α-cristobalite SiO2(101) with 4.9 single silanols per nm², N atom (in C9H16HfN2; bonded to 2 C and Hf) of the adsorbed product of the step O-Hf(C5H5)(NMe2)2* + H → O-Hf(C5H5)(NMe2)(NMeCH2)* + H2 (earlier: HfCp(NMe2)3 binds at O-H and loses NMe2 as HNMe2), coverage 0.61 per nm²
functional: r2SCAN ΔSCF on r2SCAN+rVV10 geometries
remark: not checked against measurements; the product may have lower forms
N 1s CLS (reference: N bonded to 2 C and 1 Hf in CpHf(NMe2)3 gas): 0.99 eV
initial-state term of the nitrogen 1s core-level shift (CLS), taking nitrogen bonded to 2 C and Hf in an isolated (C₅H₅)Hf[N(CH₃)₂]₃ molecule as zero: 1.66 eV
N 1s final-state shift with respect to N bonded to 2 C and Hf in the free HfCp(NMe2)3 molecule: -0.67 eV